Simulation summary

## BaCeCl5 [C2/c]
r²SCAN+U results
5p orbital population per Ba atom (occupied states): 6.0
VBM-referenced center of mass of the occupied Ba 5p partial DOS: -12.44 eV
5d orbital population per Ce atom (occupied states): 1.5
4f orbital population per Ce atom (occupied states): 1.2
VBM-referenced center of mass of the occupied Ce 4f partial DOS: -0.22 eV
3p orbital population per Cl atom (occupied states): 5.6

## hexagonal ZrO
r²SCAN results
4d orbital population per Zr atom (occupied states): 2.6
Zr 4d-band center vs. E_F (occupied states): -3.65 eV
2p orbital population per O atom (occupied states): 4.9
O 2p-band center vs. E_F (occupied states): -7.08 eV

## Cs3Y3PuSe8 [R-3m]
r²SCAN+rVV10 results
4p orbital population per Se atom (occupied states): 4.8
VBM-referenced center of mass of the occupied Se 4p partial DOS: -1.70 eV

## Tl2TeOF4 [Cmcm]
r²SCAN+rVV10 results
6s orbital population per Tl atom (occupied states): 1.9
VBM-referenced center of mass of the occupied Tl 6s partial DOS: -2.20 eV
6p orbital population per Tl atom (occupied states): 0.5
VBM-referenced center of mass of the occupied Tl 6p partial DOS: -3.22 eV
5s orbital population per Te atom (occupied states): 1.4
VBM-referenced center of mass of the occupied Te 5s partial DOS: -7.80 eV

## C16H6Cu2N16 [P21/c]
r²SCAN+rVV10 results
1s orbital population per H atom (occupied states): 0.6
VBM-referenced center of mass of the occupied H 1s partial DOS: -6.29 eV

## La11Pd4Zn9 [Cmmm]
r²SCAN results
3d orbital population per Zn atom (occupied states): 9.9
Zn 3d-band center vs. E_F (occupied states): -7.11 eV

## Sc6SnSe4 [Cmcm]
r²SCAN results
3d orbital population per Sc atom (occupied states): 1.9
Sc 3d-band center vs. E_F (occupied states): -2.41 eV
5s orbital population per Sn atom (occupied states): 1.4
Sn 5s-band center vs. E_F (occupied states): -7.78 eV
5p orbital population per Sn atom (occupied states): 3.4
Sn 5p-band center vs. E_F (occupied states): -2.35 eV

## C9H20N2O4 [Cmc21]
r²SCAN+rVV10 results
2p orbital population per N atom (occupied states): 2.7
VBM-referenced center of mass of the occupied N 2p partial DOS: -7.08 eV